a freestanding (101)-oriented Hf0.5Zr0.5O2 thin film 8 cation layers thick, cut from the ferroelectric orthorhombic Pca2_1 phase (1 H2O adsorbed for every 37 Å² of each face, alternately stacked Hf and Zr planes, polar direction parallel to c) was studied in one-shot HSE06 on r2SCAN+rVV10 orbitals and geometries (remark: not checked against measurements; it may have no barrier to the lower form; sensitive to the arrangement of H; only metastable; the k-mesh can miss a band edge), where its ionization potential (IP) on the positive-polarization side equals 6.02 eV, its IP (P⁻ surface) equals 7.92 eV, its P+ surface electron affinity equals 1.41 eV, its electron affinity of the negative polar surface equals 3.31 eV and its theoretical energy band gap (counting any surface states) equals 4.60 eV.

Within HSE06 on r2SCAN+rVV10 geometries, a free-standing (100) film of 6 cation layers cut from polar orthorhombic (Pca21) ZrO2 (polar axis c, with 1 × (3 O replaced by 2 N) on each face per 26 Å² cell) (remark: this method missed its lab check; the k-mesh can miss a band edge) is found to have an ionisation potential from the bulk valence band maximum at the higher-vacuum-level face of 8.30 eV and an ionisation energy from the bulk band edge (face with the lower vacuum level) of 8.25 eV.

Within one-shot HSE06 on r2SCAN+rVV10 orbitals and geometries, a free-standing HfO2 slab (parent phase: non-polar orthorhombic Pbcn, orientation: (100), cation layers: 6) (planes indexed in a 4.9 × 5.7 × 5.2 Å lattice, strained by +1.5% along both in-plane axes, bare surfaces) (remark: not checked against measurements; the k-mesh can miss a band edge) is found to have an IP (average of both sides) of 8.55 eV, a mean of the top- and bottom-surface EAs of 2.76 eV and a theoretical energy band gap (counting any surface states) of 5.79 eV.